PBE0-D3(BJ)/SMD//B3LYP-D4 with no outer waters gives the aqueous equilibrium [Pb(C2H4NO2)(H2O)3]⁺ + C2H4NO2⁻ ⇌ [Pb(C2H4NO2)2] + 3 H2O (ligand, in any protonation state: glycinate) (remark: the same calculation in ωB97M-V/SMD missed its lab check; the method's mean absolute error on like measurements is 10.0 log units) a base-10 logarithm of the binding constant K at 25 °C of 10.9. rev-vdW-DF2//r2SCAN+rVV10 gives the reaction O-H* + SiH3(NiPr2) → O-SiH3* + HNiPr2 (first ligand exchange) on hydroxylated β-Ga2O3(010), with 5.8 terminal OH and 5.8 bridging OH per nm² (1.37 nm² cell) (remark: not checked against measurements; other bonds change too) an overall reaction energy ΔE (isolated reactants → isolated products) of -0.59 eV, a reaction energy ΔE_r before product desorption, referenced to the separated reactants of -1.04 eV and a desorption energy E_des of the gaseous product of 0.46 eV. G0W0@ωB97X-D3(BJ)//ωB97X-D3(BJ) predicts that gaseous Si(OEt)4 (name: tetraethoxysilane (TEOS)) (remark: not checked against measurements) has a vertical ionization energy from occupied level 17 (counted from the HOMO, degenerate levels as one) of 20.4 eV, a vertical ionization energy from occupied level 18 (counted from the HOMO, degenerate levels as one) of 21.0 eV, a vertical ionization energy from occupied level 19 (counted from the HOMO, degenerate levels as one) of 24.1 eV, a vertical ionization energy from occupied level 20 (counted from the HOMO, degenerate levels as one) of 30.8 eV and a vertical ionization energy from occupied level 21 (counted from the HOMO, degenerate levels as one) of 31.8 eV. DFT-HSE06 predicts that V_Si–P_Si in 3C-silicon carbide (F-43m) (3C polytype, charge -1, spin 1, about Cs symmetry, nucleus: C with 3 Si at 1.82 to 1.83 Å, with the most spin, mean of 2 alike) has a smallest-magnitude principal value of the ¹³C hyperfine tensor of 42.8 MHz, an intermediate-magnitude principal value of the ¹³C hyperfine tensor of 43.5 MHz, a principal ¹³C hyperfine coupling constant of largest magnitude of 115 MHz and a core-polarization correction to the ¹³C Fermi-contact hyperfine coupling of -27.1 MHz. DFT-HSE06 predicts that an Os_Si center in beta-silicon nitride (P63/m) (charge -1, spin 1/2, about Cs symmetry, nucleus: Si with 4 N at 1.68 to 1.76 Å, 2.97 Å from the atom with the most spin, mean of 2 alike) (remark: the isotropic part lacks core polarization) has an isotropic part of the ²⁹Si hyperfine tensor of -24.0 MHz and an A_dip(²⁹Si) (A∥ = A_iso + 2A_dip) of -1.27 MHz. DFT-HSE06 predicts that Sn_Si–P_Si in quartz (silicon dioxide) (P3221) (charge 0, spin 1/2, about C1 symmetry, nucleus: O with 1 Si at 1.59 Å and 1 Sn at 1.97 Å, 1.97 Å from the atom with the most spin) has an isotropic part of the ¹⁷O hyperfine tensor of -52.8 MHz, an A_dip(¹⁷O) (A∥ = A_iso + 2A_dip) of -4.31 MHz, a C_Q(¹⁷O) of -5.41 MHz, an EFG asymmetry parameter η of 0.38, a net unpaired spin inside the atomic Voronoi polyhedron of 0.029 electrons and a l = 0 projected spin population in the atom's PAW sphere of 0.006 electrons. DD-r2SCAN predicts that a N_i center in HfZrO4 (HZO) (Pc) (net spin 0 μB at charge +5 and 1 μB at charge +4, in a metastable form at charge +4) (remark: one charge is never the lowest (negative U); an unsure charge correction; a lower structure may be missing) has a mass-weighted lattice relaxation ΔQ between the +5 and +4 charge states of 5.96 amu^½ Å and a max. atomic displacement, +5/+4 of 0.72 Å. optB86b-vdW on r2SCAN geometries predicts that Ag migration by the vacancy mechanism in HfC (Fm-3m) (on Hf's site, paired with a vacancy of Hf, rich limits set by the pure elements or spontaneous vacancies, ignoring other compounds) (remark: the same calculation in r2SCAN missed its lab check; an upper bound; a lower path may be missing; diffusion in real samples may be far faster) has a Q with thermal equilibrium vacancies (Hf-rich limit) of 11.71 eV and a Q with thermal equilibrium vacancies (C-rich limit) of 10.29 eV.